Computed values

We ran PBEsol on Y2PtIn (P4/mmm) (remark: without LO-TO splitting) and found that its ω_max(Γ) is 173 cm^-1.
We ran MACE-MPA-0 (machine-learned potential) on NiPtFe2 (R-3m) (remark: without LO-TO splitting) and found that its ω_max(Γ) is 242 cm^-1.
We ran PET-MAD-S 1.6 (machine-learned potential) on ordered Ta0.5Nb0.5W0.5Mo0.5 (F-43m) (remark: without LO-TO splitting) and found that its ω_max(Γ) is 208 cm^-1.
We ran MACE-MPA-0 (machine-learned potential) on Ni2BaSi (R-3m) (remark: without LO-TO splitting) and found that its ω_max(Γ) is 326 cm^-1.
We ran PBEsol on Pt2WGe3 (Pmc21) (remark: without LO-TO splitting) and found that its ω_max(Γ) is 267 cm^-1.
We ran PBEsol on CrIr3 (Pmmn) (remark: without LO-TO splitting) and found that its ω_max(Γ) is 268 cm^-1.
We ran PBEsol on CsClF6 (R-3) (remark: without LO-TO splitting) and found that its ω_max(Γ) is 589 cm^-1.
We ran PET-MAD-S 1.6 (machine-learned potential) on Ti8In (I4/mmm) (remark: without LO-TO splitting) and found that its ω_max(Γ) is 264 cm^-1.